In4GaTe5 (C2/m), (100) surface, 6.2 Å film by r²SCAN → calculated band-gap energy 0.00 eV
Ag6AuPd (P4/mmm), neutral Ag_Au center, 32 atoms per supercell, pure elements as reference by GGA-PBEsol → ΔEf 0.18 eV
C49 titanium disilicide (Cmcm), (010) biaxial strain, ε∥ = +1.5% by DFT-LDA → N(E) within ~0.4 eV of EF 0.305 states/eV per atom
LiCl, (110) film, about 7 Å thick, with Cu for the outermost Li by GGA-PBEsol → nearest-neighbor distance averaged over all atoms 2.296 Å, thickness between the outermost atoms 5.626 Å, substituent–host nearest-neighbor distance in the film 2.259 Å